Simulation summary

Formula; Symmetry; Functional; Result
Mo₂Nb₄Ti₃; #12; r2SCAN meta-GGA; "reflectivity at 450 nm 56 %; reflectivity at 550 nm 60 %; reflectivity at 633 nm 62 %; reflectivity at 650 nm 62 %"
Mo₄W₃V₄; #139; r2SCAN meta-GGA; N(EF) 0.56 per eV per atom
CH4O2N2; P212121; r2SCAN+rVV10; "Bader volume averaged over C sites 3.8 Å3; Bader volume averaged over H sites 2.3 Å3; Bader volume averaged over O sites 16.8 Å3; Bader volume averaged over N sites 12.1 Å3"
PmO₂H; #11; r2SCAN meta-GGA; energy offset between the first and second valence bands 0.32 eV
Ga₄RuNi₃La₂; #115; r2SCAN meta-GGA; "shear modulus 38.7 GPa; E 104 GPa; Poisson coefficient 0.34; ρ_calc 7.85 g/cm³; K 112 GPa; universal elastic anisotropy (AU) 0.11"
Al₂PtBr₈; #12; HSE06 hybrid DFT; theoretical energy gap 3.26 eV
C₄H₂O₄N₂; #14; r2SCAN+rVV10; "dE_g/dP -56.3 meV/GPa; theoretical band gap volume deformation potential 1.40 eV; theoretical slope of the minimum direct gap vs. ln(V/V0) 1.42 eV; K 24.8 GPa"
Y₂SiO₄S; #57; r2SCAN meta-GGA; "hole effective mass along [010] 0.31 m_e; mh* along c 6.5 m_e"
V₂Pd₃S₈; #55; r2SCAN meta-GGA; energy offset between the first and second valence bands 0.00 eV
MnPd6Pt2; C2/m; r2SCAN meta-GGA; largest spin magnetic moment in an atom-centered sphere 4.10 Bohr magnetons
C₇H₆AgN₅; #14; r2SCAN+rVV10; "hole effective mass at 8° from the a* axis 5.6 m_e; hole effective mass along [010] 20 m_e; hole mass 8° off the c-axis 36 m_e"
PtNi₂Hf; #63; r2SCAN meta-GGA; "Bader volume averaged over Hf sites 11.9 Å3; Bader volume averaged over Ni sites 12.2 Å3; Bader volume averaged over Pt sites 19.1 Å3"